{"formula": "hexagonal nickel antimonide", "case": "external pressure of 5 GPa", "xc": "WC", "average DOS within approximately ±0.2 eV of the Fermi level [states/eV per atom]": 0.480}
{"formula": "AlMoN2", "sg": "P3m1", "xc": "DFT (PBE)", "average DOS within approximately ±0.2 eV of the Fermi level [states/eV per atom]": 0.751, "average electron speed at the Fermi level [10⁵ m/s]": 2.315}
{"formula": "TiTaGe2", "sg": "P4/mmm", "xc": "r2SCAN meta-GGA", "average DOS within approximately ±0.2 eV of the Fermi level [states/eV per atom]": 0.711, "free-carrier plasma energy averaged over all directions [eV]": 6.350, "unscreened plasma energy in the basal plane [eV]": 6.768, "ħω_p,c [eV]": 5.418, "orientationally averaged ρλ figure of merit [10⁻¹⁶ Ω m²]": 7.806, "basal-plane ρλ [10⁻¹⁶ Ω m²]": 7.135}
{"formula": "Cu3Au-type Rh3Hf", "case": "(001) biaxial strain, ε = -3.6%", "xc": "r2SCAN meta-GGA", "average DOS within approximately ±0.2 eV of the Fermi level [states/eV per atom]": 0.817, "average electron speed at the Fermi level [10⁵ m/s]": 4.660, "free-carrier plasma energy averaged over all directions [eV]": 6.271, "unscreened plasma energy in the basal plane [eV]": 6.381, "ħω_p,c [eV]": 6.044, "orientationally averaged ρλ figure of merit [10⁻¹⁶ Ω m²]": 7.036}
{"formula": "palladium(II) selenide", "sg": "P42/mmc", "xc": "SCAN", "average DOS within approximately ±0.2 eV of the Fermi level [states/eV per atom]": 0.167, "average electron speed at the Fermi level [10⁵ m/s]": 2.599}
{"formula": "dibarium nitride", "sg": "R-3m", "case": "(0001) biaxial strain, ε = +2.4%", "xc": "revPBE", "average DOS within approximately ±0.2 eV of the Fermi level [states/eV per atom]": 0.548, "average electron speed at the Fermi level [10⁵ m/s]": 3.006}
{"formula": "Nb2HfC", "sg": "P63/mmc", "xc": "DFT (PBE)", "average DOS within approximately ±0.2 eV of the Fermi level [states/eV per atom]": 0.997}
{"formula": "gallium-I", "case": "external pressure of 10 GPa", "xc": "r2SCAN meta-GGA", "average DOS within approximately ±0.2 eV of the Fermi level [states/eV per atom]": 0.142, "free-carrier plasma energy averaged over all directions [eV]": 5.586, "orientationally averaged ρλ figure of merit [10⁻¹⁶ Ω m²]": 21.07}